First-principles data

The reaction O-SiH2(NEt2)* + H2 → O-SiH3* + HNEt2 (co-reactant's ligand exchange; following O-H* + SiH2(NEt2)2 → O-SiH2(NEt2)* + HNEt2; the grafted Si is bonded to one O of the surface) on hydroxylated α-cristobalite SiO₂(101) (single silanols, 4.9 OH/nm²) (1.63 nm² supercell) was studied in r2SCAN+rVV10 (remark: not checked against measurements), where its initial-state adsorption energy ΔE_ads (negative if energetically favourable) equals -0.05 eV, its reaction energy after byproduct desorption, relative to the separated reactants equals 0.96 eV, its E(adsorbed products before desorption) − E(separated reactants) equals 0.37 eV and its ΔE_des (gaseous product) equals 0.58 eV.
Within r2SCAN+rVV10, the reaction Ga(CH3)3(g) → Ga(CH3)2* + CH3* (dissociative adsorption) at the two atoms of one dimer (bare Si and bare Si) on (2×1)-reconstructed Si(001) slab with the remaining surface sites capped by Cl atoms (2.36 nm² supercell) (remark: not checked against measurements) is found to have an initial-state adsorption energy ΔE_ads (negative if energetically favourable) of -1.25 eV and an E(product) − E(separated reactants) of -3.17 eV.
Within HSE06-D3(BJ)//r2SCAN+rVV10 with a ωB97M-V cluster correction, the etch step (*Ge)(*Si)Ge(OH)2 + H2O(g) → (*Si)Ge(OH)3 + *GeH (H2O breaking the Ge-Ge back bond; once the site has reacted with 1 H2O) on hydrogen-passivated Si₀.₅Ge₀.₅(100)-2×1 surface with a single H bonded to every dimer atom (Ge site (starting bonds O 1.79, O 1.80, Si 2.40, Ge 2.44 Å) whose 2.44 Å bond is broken, cell area 1.22 nm²) (remark: not checked against measurements; one random arrangement of the alloy) is found to have a binding energy of the reactant to the surface (negative if bound) of -0.46 eV and an energy change on forming the product from the separated reactants of 0.24 eV.
Within r2SCAN+rVV10, the reaction O-H* + Cu(acac)2 → O-Cu(acac)* + Hacac (first ligand exchange) on OH-terminated α-Al₂O₃(0001) with a bridging-OH coverage of 15.3 per nm² (1.37 nm² surface cell) (remark: not checked against measurements) is found to have a binding energy before reaction (negative if bound) of -1.87 eV, a net reaction energy including product desorption, from separated reactants to separated products of 0.40 eV, a reaction energy from separated reactants to separated products, best site found of 0.01 eV, an energy of reaction from isolated reactants to adsorbed products, before any product desorbs of -0.61 eV and an energy required to desorb the gaseous product of 1.00 eV.
The reaction SiH2(g) + H* → SiH3* (insertion in a surface bond) at a surface N atom on hydrogen-terminated InN(0001̄) surface (H-covered to 0.75 monolayer, 1.30 nm² periodic surface cell) was studied in HSE06-D3(BJ)//r2SCAN+rVV10 (remark: not checked against measurements; a structure isn't fully relaxed), where its binding energy before reaction (negative if bound) equals -3.72 eV and its E(product) − E(separated reactants) equals -3.29 eV.
Within r2SCAN+rVV10, the etch step (*Ge)2GeI2 + HI(g) → (*Ge)GeI3 + *GeH (HI breaking the Ge-Ge back bond; once the site has reacted with 1 HI) on H-terminated Ge(111) with one H per top-layer Ge atom (1.25 nm² surface cell) (remark: not checked against measurements) is found to have an initial-state adsorption energy E_ads (negative values indicate binding) of -0.27 eV and an energy of the product relative to the separated reactants of -0.24 eV.
Within HSE06-D3(BJ)//r2SCAN+rVV10, the reaction O-Zr(NEtMe)3* + H2O → O-Zr(NEtMe)2(OH)* + HNEtMe (co-reactant's ligand exchange; following O-H* + Zr(NEtMe)4 → O-Zr(NEtMe)3* + HNEtMe; the grafted Zr is bonded to one O and one OH of the surface) on amorphous Ta₂O₅ with 4.7 OH/nm² (1.27 nm² surface cell) (remark: not checked against measurements; one patch of a glass that a learned potential made) is found to have a binding energy before reaction (negative if bound) of -0.81 eV and a reaction energy from separated reactants to separated products, best site found of -0.65 eV.
The reaction SiHMe3 → SiMe3* + H* (dissociative adsorption) on bare Cu(111) facet (0.88 nm² surface cell) was studied in rev-vdW-DF2//r2SCAN+rVV10 (remark: not checked against measurements), where its binding energy before reaction (negative if bound) equals -0.51 eV and its E(product) − E(separated reactants) equals -0.69 eV.
The etch step (*N)2(*NH)Si(NH2) + HF(g) → (*N)(*NH)SiF(NH2) + *NH (HF breaking the Si-N back bond (to *N), with a neighbouring group of the surface as the proton's relay) on non-crystalline Si₃N₄ with surface concentrations [NH₂] = 4.3 nm⁻² and [NH] = 4.3 nm⁻² (Si site with initial Si-N bond lengths of 1.71, 1.71, 1.81 and 1.85 Å, cleavage of the 1.85 Å bond, 1.16 nm² surface cell) was studied in rev-vdW-DF2//r2SCAN+rVV10 (remark: not checked against measurements; a proton is already shared or passed in the adsorbed state; one patch of a glass that a learned potential made; one site of one small amorphous model; the surface is metastable, as it has a lower form), where its binding energy of the reactant to the surface (negative if bound) equals -0.92 eV.
Within RPBE//r2SCAN+rVV10, the reaction O-H* + MgCp2 → O-Mg(C5H5)* + CpH (first ligand exchange) on hydroxylated wurtzite ZnO(10-10), with 3.0 terminal OH, 3.0 bridging OH and 3.0 H2O per nm² (1.34 nm² cell) (remark: not checked against measurements; other bonds change too) is found to have a binding energy before reaction (negative if bound) of 0.48 eV, a net reaction energy including product desorption, from separated reactants to separated products of -0.55 eV, an energy of reaction from isolated reactants to adsorbed products, before any product desorbs of -0.36 eV and an energy required to desorb the gaseous product of -0.20 eV.
The etch step CF4(g) → CF3 (on 1 O) + F (on 1 Sn) (CF4 breaking its C-F bond) on bare rutile SnO2(110) (1.29 nm² cell) was studied in RPBE//r2SCAN+rVV10 (remark: not checked against measurements; sensitive to the slab's thickness), where its binding energy of the reactant to the surface (negative if bound) equals 0.20 eV and its energy change on forming the product from the separated reactants equals -0.93 eV.
The reaction AlMe2(OiPr) → AlMe(OiPr)* + Me* (dissociative adsorption) on clean anatase (101) face of TiO₂ (1.16 nm² supercell) was studied in rev-vdW-DF2//r2SCAN+rVV10 (remark: not checked against measurements), where its initial-state adsorption energy ΔE_ads (negative if energetically favourable) equals -2.34 eV, its E(product) − E(separated reactants) equals -2.47 eV and its ΔE from the isolated reactants to the product at the lowest-energy site found equals -2.59 eV.
Within RPBE//r2SCAN+rVV10, the etch step O2(g) → 2 O (each on 2 Ru) (O2 breaking its O-O bond) on uncovered Ru(101̄0) surface (0.92 nm² surface cell) (remark: not checked against measurements; its electronic state is in doubt; r2SCAN+rVV10's magnetism here may be an artefact) is found to have an initial-state adsorption energy E_ads (negative values indicate binding) of -2.18 eV and an energy of the product relative to the separated reactants of -4.90 eV.
The etch step CH3Cl(g) → CH3 (on 1 O) + Cl (on 3 Y) (CH3Cl breaking its C-Cl bond) on clean bixbyite Y₂O₃(111) surface (1.94 nm² surface cell) was studied in r2SCAN+rVV10 (remark: not checked against measurements), where its binding energy of the reactant to the surface (negative if bound) equals -0.92 eV and its energy change on forming the product from the separated reactants equals -3.21 eV.
Within rev-vdW-DF2//r2SCAN+rVV10, the etch step COF2(g) → COF (on 1 As) + F (on 1 Ga) (COF2 breaking its C-F bond) on bare (110) surface of GaAs (1.35 nm² surface cell) (remark: not checked against measurements) is found to have a binding energy of the reactant to the surface (negative if bound) of -0.34 eV and an energy change on forming the product from the separated reactants of -0.91 eV.
Within HSE06-D3(BJ)//r2SCAN+rVV10, the etch step *NH + HF(g) → F (held as an anion, near the surface but with no covalent bond to it) + *NH-H (HF splitting its H-F bond) on GaN(101̄0) with all top-layer Ga and N atoms singly terminated by NH₂ and H, respectively (0.99 nm² surface cell) (remark: not checked against measurements) is found to have a binding energy of the reactant to the surface (negative if bound) of -0.58 eV.